* clean GaAs(110), O atom (bonded to Mo, and to Ga of the surface; one of 2 alike) of intact adsorbed MoO2Cl2, coverage 0.74 × 10¹⁴ cm⁻²: r2SCAN on r2SCAN+rVV10 geometries (remark: less sure, as electrons probably drifted into a level that the hole pulls down) Bader charge of O (with the core hole, counting its charge) -0.66 e, adsorbate's gain of Bader electrons with the core hole (which overstates the charge transfer) 0.54
* amorphous Al<sub>2</sub>O<sub>3</sub> sandwiched between Mo(110) electrodes with 6.2 additional O atoms/nm², O atom (bonded to 1 Si at 1.63 Å and 2 Al at 1.78 to 2.00 Å; bonded to the added Si; 3.3 Å into the amorphous Al2O3 from the electrode's outer plane) at Si on Al's site (2.9 Å into the amorphous Al2O3 from the electrode's outer plane) in a stack: DFT (r2SCAN) (remark: one small model of the interface; the stack has a lower, rebuilt form; includes a wider rearrangement of the stack) Bader charge of O (ground state) -1.72 e, gain of electrons on the atom with a core hole (in the bands within about 1 eV of the Fermi level) 0.00
* monoclinic ZnGaInO<sub>4</sub> [#10], vacancy–aluminum defect pair (V<sub>O</sub>–Al<sub>Ga</sub>), Ga and Zn ordered in rows, charge 0, on the O site with 2 Ga at 1.88 to 2.15 Å and 2 Zn at 1.97 Å, atom: O with 1 Al at 1.76 Å, 2 Zn at 2.00 to 2.01 Å and 1 Ga at 2.23 Å, 1.8 Å from the defect: DFT (r2SCAN) (remark: the vacancy's electrons may be shared out unevenly) Bader charge of O (ground state) -1.46 e, change in the Bader charge of O (from the perfect crystal) -0.16 e
* rhombohedral perovskite AlLaO<sub>3</sub>, oxygen–lanthanum divacancy (V<sub>O</sub>–V<sub>La</sub>), defect charge of -1: DFT (r2SCAN) Bader charge of O (mean over 2 atoms 2.4 Å from the defect's centre) -1.56 e, Bader charge of O (mean over 2 atoms 2.5 Å from the defect's centre) -1.56 e, Bader charge of Al (mean over 2 atoms 2.5 Å from the defect's centre) 2.48 e, Bader charge of O (mean over 2 atoms 3.0 Å from the defect's centre) -1.55 e, Bader charge of La (mean over 2 atoms 3.1 Å from the defect's centre) 2.14 e, Bader charge of O (mean over 4 atoms 3.4 Å from the defect's centre) -1.57 e
* bare Ge(100), with buckled dimers (p(2×2)), O atom (bonded to H and C, and to Ge of the surface) of intact adsorbed MeOH, coverage 0.78 per nm²: r2SCAN on r2SCAN+rVV10 geometries Bader charge of O (ground state) -1.19 e
* alpha-quartz SiO<sub>2</sub>, tin–fluorine defect pair (Sn<sub>Si</sub>–F<sub>O</sub>), defect charge of +1: DFT (r2SCAN) Bader charge of O (one atom 5.9 Å from the defect's centre) -1.61 e
* half-monolayer (2×1) phase of O in triply coordinated sites on Mo(110), surface O atom (bonded to 3 Mo, and to Si of the adsorbate; 0.3 Å above the adsorbate-free surface's top heavy atom; one of 2 alike) beside reacted SiH2I2 (split into SiH2 (on O) and 2 × I (on Mo)), coverage 0.89 × 10¹⁴ cm⁻²: r2SCAN on r2SCAN+rVV10 geometries (remark: other products may be lower) Bader charge of O (ground state) -1.44 e, Bader charge of O (with the core hole, counting its charge) -0.92 e
* clean (111) surface of aluminum, O atom (bonded to H and C, and to Al of the surface) of intact adsorbed acetic acid, coverage 0.91 × 10¹⁴ cm⁻²: r2SCAN on r2SCAN+rVV10 geometries Bader charge of O (ground state) -1.28 e, Bader charge of O (with the core hole, counting its charge) -0.85 e, adsorbate's gain of Bader electrons with the core hole (which overstates the charge transfer) 0.43
* monoclinic ZrHfO<sub>4</sub> [#7], hydrogen–carbon defect pair (H<sub>i</sub>–C<sub>O</sub>), polar orthorhombic phase, Hf and Zr in alternate (001) planes, charge +3, on the O site with 2 Zr at 2.04 to 2.16 Å and 1 Hf at 2.13 Å, atom: O with 1 C at 1.45 Å, 2 Zr at 2.20 to 2.28 Å and 1 Hf at 2.36 Å, 1.4 Å from the defect: DFT (r2SCAN) Bader charge of O (ground state) -1.25 e, change in the Bader charge of O (from the perfect crystal) 0.07 e
* bare h-La<sub>2</sub>O<sub>3</sub>(0001), surface O atom (bonded to 3 La, and to Hf of the adsorbate; 0.5 Å above the adsorbate-free surface's top heavy atom) beside the adsorbed product of the step Hf(NMe2)4 → Hf(NMe2)3* + NMe2*, coverage 0.83 × 10¹⁴ cm⁻²: r2SCAN on r2SCAN+rVV10 geometries (remark: the product may have lower forms) Bader charge of O (ground state) -1.38 e
* bare r-SnO<sub>2</sub>(110) (rutile phase), surface O atom (bonded to 2 Sn, and to Mo of the adsorbate; 0.1 Å below the adsorbate-free surface's top heavy atom) beside the adsorbed product of the step MoO2Cl2 → MoO2Cl* + Cl*, coverage 0.78 × 10¹⁴ cm⁻²: r2SCAN on r2SCAN+rVV10 geometries (remark: the product may have lower forms) Bader charge of O (ground state) -1.17 e, Bader charge of O (with the core hole, counting its charge) -0.76 e
* bare alpha-Al<sub>2</sub>O<sub>3</sub> (0001), surface O atom (bonded to 5 Al; 2.2 Å below the adsorbate-free surface's top heavy atom; one of 2 alike) beside reacted SiH2 (split into Si (on O) and 2 × H (on Al)), coverage 0.73 × 10¹⁴ cm⁻²: r2SCAN on r2SCAN+rVV10 geometries (remark: other products may be lower) Bader charge of O (ground state) -1.70 e, Bader charge of O (with the core hole, counting its charge) -0.99 e, range of the initial-state O 1s shifts over the like atoms (highest less lowest) 0.20 eV